DFT results

4H-SiC (space group P6₃mc) in which Mg replaces 2.78% of the C atoms (1.3×10²¹ cm⁻³), periodic array of neutral dopants, site beside 4 Si (quasi-cubic), at the undoped r2SCAN lattice, site symmetry 1, no spin-orbit coupling; TASK on r2SCAN geometries (remark: not checked against measurements; another form is close in energy, and other methods may prefer it); calculated mean energy of the third-lowest impurity band in the gap (above the valence band edge) 3.15 eV; calculated bottom of the third-lowest impurity band in the gap (above the valence band edge) 2.88 eV; calculated top of the third-lowest impurity band in the gap (above the valence band edge) 3.44 eV; filling of the third-lowest impurity band in the gap 0.0 %; share on Mg of the third-lowest impurity band in the gap 5.0 %; share on Mg's neighbors of the third-lowest impurity band in the gap 40 %